DFT results

formula	space group	theory	result
MnTiS₃ (manganese titanium sulfide)	R3̄, No. 148	DFT-r2SCAN	electron DOS mass mde 8.3 m₀; conduction band effective density of states Nc at room temperature 6e+20 cm⁻³; energy separation to the next conduction band of the same spin 0.04 eV; hole effective mass 1.5 m₀; hole DOS mass mdh 5.9 m₀; effective density of states in the valence band at room temperature 3.6e+20 cm⁻³
LuMg₂MnH₈ (lutetium magnesium manganese hydride)	P3̄m1, No. 164	DFT-r2SCAN	electron DOS mass mde 1.1 m₀; conduction band effective density of states Nc at room temperature 2.9e+19 cm⁻³; ΔE to next CB 0.00 eV; hole effective mass 2.9 m₀; hole DOS mass mdh 13 m₀; effective density of states in the valence band at room temperature 1.2e+21 cm⁻³
C₄H₁₀N₁₀O₈P₂Zn₃	C2/c, No. 15	r2SCAN+rVV10	electron DOS mass mde 0.81 m₀; conduction band effective density of states Nc at room temperature 1.8e+19 cm⁻³; ΔE to next CB 0.22 eV; hole effective mass 5.9 m₀; hole DOS mass mdh 4.8 m₀; effective density of states in the valence band at room temperature 2.6e+20 cm⁻³
Cu₂P₇ (copper phosphide)	C2/m, No. 12	DFT-r2SCAN	electron DOS mass mde 1.1 m₀; conduction band effective density of states Nc at room temperature 2.8e+19 cm⁻³; ΔE to next CB 0.16 eV; hole effective mass 0.58 m₀; hole DOS mass mdh 0.57 m₀; effective density of states in the valence band at room temperature 1.1e+19 cm⁻³